According to r²SCAN, MgZnO2 (Pmc21) with Al on 3.12% of the Zn sites (6.6×10²⁰ cm⁻³) (ordered alloy, periodic array of neutral dopants, at the undoped r2SCAN lattice, no spin-orbit coupling) (remark: not checked against measurements) has a ΔE_VBM (doped minus undoped, host cores aligned) of -0.005 eV, a retained spectral weight at the valence band maximum (VBM) of 92 %, an Al character at the top of the valence band of 0.0 %, an EC(doped) − EC(undoped) with the host cores aligned of -0.032 eV, a retained spectral weight at the conduction band minimum (CBM) of 100 % and an Al contribution to the conduction band minimum of 0.6 %.

According to LAK on r2SCAN geometries, Hf-doped cubic SrTiO₃ (Pm-3m) with 3.7% of the Ti sites substituted (6.2×10²⁰ cm⁻³) (periodic dopants in the neutral charge state, lattice vectors of the r2SCAN-relaxed undoped host, spin-orbit effects omitted) (remark: not checked against measurements; forms that distort the whole host were lower) has a ΔE_VBM (doped minus undoped, host cores aligned) of -0.015 eV, a retained spectral weight at the valence band maximum (VBM) of 100 %, a Hf character at the top of the valence band of 0.0 %, an EC(doped) − EC(undoped) with the host cores aligned of 0.021 eV, a retained spectral weight at the conduction band minimum (CBM) of 89 % and a Hf contribution to the conduction band minimum of 0.2 %.

At the LAK on r2SCAN geometries level, Zr-substituted GaAs (F-43m, 1.56% Zr occupancy on the Ga site, 3.4×10²⁰ cm⁻³) (periodic dopants in the neutral charge state, lattice vectors of the r2SCAN-relaxed undoped host, spin-orbit effects omitted) (remark: not checked against measurements) shows a ΔE_VBM (doped minus undoped, host cores aligned) of -0.047 eV, a retained spectral weight at the valence band maximum (VBM) of 97 %, a Zr character at the top of the valence band of 1.1 %, a difference in valence band edge energy between spin channels (minority minus majority) of 0.003 eV, an EC(doped) − EC(undoped) with the host cores aligned of 0.018 eV and a retained spectral weight at the conduction band minimum (CBM) of 95 %.

At the HSE06 on r2SCAN+rVV10 geometries level, 2H-MoTe₂ (P63/mmc) doped on the Te site to S/(S + Te) = 6.25% (1.6×10²¹ cm⁻³) (layered bulk, neutral dopants in a periodic supercell, undoped r2SCAN+rVV10 lattice parameters, without SOC) (remark: not checked against measurements) shows a ΔE_VBM (doped minus undoped, host cores aligned) of 0.064 eV, a retained spectral weight at the valence band maximum (VBM) of 93 % and a S character at the top of the valence band of 3.8 %.

According to HSE06 on r2SCAN geometries, SnO₂ (tetragonal, P42/mnm) with 4.17% Te occupancy of the Sn site (1.1×10²¹ cm⁻³) (periodic dopants in the neutral charge state, lattice vectors of the r2SCAN-relaxed undoped host, spin-orbit effects omitted) (remark: not checked against measurements) has a ΔE_VBM (doped minus undoped, host cores aligned) of -0.020 eV, a retained spectral weight at the valence band maximum (VBM) of 100 % and a Te character at the top of the valence band of 0.0 %.

At the r²SCAN level, heavily H-doped α-Ga₂O₃ (R-3c), [H] = 6.5×10²⁰ cm⁻³ (1.04% of O sites) (periodic dopants in the neutral charge state, lattice vectors of the r2SCAN-relaxed undoped host, spin-orbit effects omitted) (remark: not checked against measurements) shows a ΔE_VBM (doped minus undoped, host cores aligned) of -0.018 eV, a retained spectral weight at the valence band maximum (VBM) of 96 %, a H character at the top of the valence band of 0.0 %, an EC(doped) − EC(undoped) with the host cores aligned of 0.071 eV, a retained spectral weight at the conduction band minimum (CBM) of 97 % and a H contribution to the conduction band minimum of 0.7 %.

According to TASK on r2SCAN geometries, InSb (F-43m) with Si on 6.25% of the In sites (9.0×10²⁰ cm⁻³) (periodic array of neutral dopants, at the undoped r2SCAN+rVV10 lattice, no spin-orbit coupling) (remark: not checked against measurements) has a ΔE_VBM (doped minus undoped, host cores aligned) of -0.099 eV, a retained spectral weight at the valence band maximum (VBM) of 96 %, a Si character at the top of the valence band of 0.5 %, an EC(doped) − EC(undoped) with the host cores aligned of -0.270 eV, a retained spectral weight at the conduction band minimum (CBM) of 93 % and a Si contribution to the conduction band minimum of 4.6 %.

According to TASK on r2SCAN geometries, heavily sulfur-doped AlP (F-43m, 1.5×10²¹ dopant atoms/cm³ on 6.25% of the phosphorus sites) (periodic dopants in the neutral charge state, lattice vectors of the r2SCAN-relaxed undoped host, spin-orbit effects omitted) (remark: not checked against measurements) has a ΔE_VBM (doped minus undoped, host cores aligned) of -0.115 eV, a retained spectral weight at the valence band maximum (VBM) of 95 %, a S character at the top of the valence band of 1.5 %, an EC(doped) − EC(undoped) with the host cores aligned of -0.122 eV, a retained spectral weight at the conduction band minimum (CBM) of 99 % and a S contribution to the conduction band minimum of 3.7 %.

At the TASK on r2SCAN geometries level, molybdenum-doped Zn₂SnO₄ (P₄₁₂₂) with Mo substituting on 6.25% of Sn sites (7.7×10²⁰ cm⁻³) (periodic dopants in the neutral charge state, lattice vectors of the r2SCAN-relaxed undoped host, spin-orbit effects omitted) (remark: not checked against measurements) shows a ΔE_VBM (doped minus undoped, host cores aligned) of -0.006 eV, a retained spectral weight at the valence band maximum (VBM) of 99 %, a Mo character at the top of the valence band of 0.2 %, a difference in valence band edge energy between spin channels (minority minus majority) of 0.005 eV, an EC(doped) − EC(undoped) with the host cores aligned of 0.082 eV and a retained spectral weight at the conduction band minimum (CBM) of 94 %.

At the LAK on r2SCAN+rVV10 geometries level, HfS2 (P-3m1) with Cl on 1.04% of the S sites (3.1×10²⁰ cm⁻³) (bulk layered crystal, periodic array of neutral dopants, at the undoped r2SCAN+rVV10 lattice, no spin-orbit coupling) (remark: not checked against measurements) shows a ΔE_VBM (doped minus undoped, host cores aligned) of -0.029 eV, a retained spectral weight at the valence band maximum (VBM) of 98 %, a Cl character at the top of the valence band of 0.2 %, an EC(doped) − EC(undoped) with the host cores aligned of -0.029 eV, a retained spectral weight at the conduction band minimum (CBM) of 81 % and a Cl contribution to the conduction band minimum of 0.2 %.

At the LAK on r2SCAN geometries level, Ce_Zn-doped MgZnO₂ (Pmc2_1, 3.12% of Zn sites, 6.6×10^20 cm^-3) (chemically ordered alloy, periodic neutral impurities, r2SCAN lattice of the undoped host, spin-orbit coupling neglected) (remark: not checked against measurements) shows a ΔE_VBM (doped minus undoped, host cores aligned) of -0.019 eV, a retained spectral weight at the valence band maximum (VBM) of 94 %, a Ce character at the top of the valence band of 0.0 %, a difference in valence band edge energy between spin channels (minority minus majority) of 0.000 eV, an EC(doped) − EC(undoped) with the host cores aligned of 0.010 eV and a retained spectral weight at the conduction band minimum (CBM) of 92 %.

According to TASK on r2SCAN geometries, N-doped Si₃Ge (P-4m2, 2.08% of Ge sites substituted, 2.5×10²⁰ cm⁻³) (ordered alloy, periodic neutral dopants, undoped r2SCAN lattice, site symmetry m, no SOC) (remark: not checked against measurements; another form is close in energy, and other methods may prefer it) has a ΔE_VBM (doped minus undoped, host cores aligned) of -0.012 eV, a retained spectral weight at the valence band maximum (VBM) of 95 %, a N character at the top of the valence band of 0.5 %, a difference in valence band edge energy between spin channels (minority minus majority) of -0.009 eV, an EC(doped) − EC(undoped) with the host cores aligned of -0.019 eV and a retained spectral weight at the conduction band minimum (CBM) of 73 %.